Crystal & Space group & System & Method & Result \\
\hline
cubic copper (Cu) & Fm-3m & interstitial boron atom paired with a substitutional chlorine atom on the copper site, separated by 3.97 Å, 1 host atom adjacent to both, 6 Cu around B, 108-site supercell & r²SCAN & change in the relaxation volume on pairing 0.2 Å³; largest displacement of a host atom 0.18 Å; Bader charge of B -0.25 e; shortest B-Cu distance 1.93 Å; Bader charge of Cl -0.61 e; shortest Cl-Cu distance 2.46 Å \\
Ir & Fm-3m & C-O pair (interstitial C and O off-centre on a vacant Ir site), 108-site supercell, 5.16 Å apart, sharing no host neighbours, C beside 6 Ir, O beside 3 Ir & r²SCAN & change in the relaxation volume on pairing -0.2 Å³; largest displacement of a host atom 0.20 Å; Bader charge of C -0.60 e; shortest C-Ir distance 2.03 Å; Bader charge of O -0.79 e; shortest O-Ir distance 2.00 Å \\
hexagonal elemental ruthenium (Ru) & P63/mmc & Al_Ru + C_i defect complex, separated by 4.51 Å, 1 host atom adjacent to both, 6 Ru around C, 96-site supercell & r²SCAN & change in the relaxation volume on pairing -0.3 Å³; largest displacement of a host atom 0.12 Å; Bader charge of Al 2.02 e; shortest Al-Ru distance 2.60 Å; displacement of Al off the lattice site 0.06 Å; Bader charge of C -0.83 e \\
tetragonal copper dialuminide (CuAl2) & I4/mcm & H-O interstitial pair, θ phase, 96-site supercell, H–O distance 4.39 Å, no common host neighbours, H coordinated by 2 Al and O by 4 Al & r²SCAN & change in the relaxation volume on pairing 0.2 Å³; largest displacement of a host atom 0.30 Å; Bader charge of H -0.90 e; shortest H-Al distance 1.64 Å; Bader charge of O -1.83 e; shortest O-Al distance 1.91 Å \\
cubic molybdenum (Mo) & Im-3m & H-N interstitial pair, 108-site supercell, pair separation 2.09 Å, 1 common host neighbor, H coordinated by 4 Mo and N by 4 Mo & r²SCAN & change in the relaxation volume on pairing 0.1 Å³; largest displacement of a host atom 0.36 Å; Bader charge of H -0.49 e; shortest H-Mo distance 1.74 Å; Bader charge of N -1.47 e; shortest N-Mo distance 1.93 Å \\
cubic aluminium (Al) & Fm-3m & Mn_Al + O_i defect complex, separated by 4.35 Å, 1 host atom adjacent to both, 4 Al around O, 108-site supercell & r²SCAN & change in the relaxation volume on pairing 0.5 Å³; largest displacement of a host atom 0.17 Å; Bader charge of Mn -0.32 e; shortest Mn-Al distance 2.69 Å; displacement of Mn off the lattice site 0.02 Å; Bader charge of O -1.86 e \\
cubic elemental rhodium (Rh) & Fm-3m & C–C interstitial–interstitial complex, 108-site cell, d(C–C) = 4.07 Å, 1 host neighbor in common, CN(C–Rh) = 6 for each & r²SCAN & change in the relaxation volume on pairing 0.5 Å³; largest displacement of a host atom 0.16 Å; Bader charge of C -0.57 e; shortest C-Rh distance 1.93 Å \\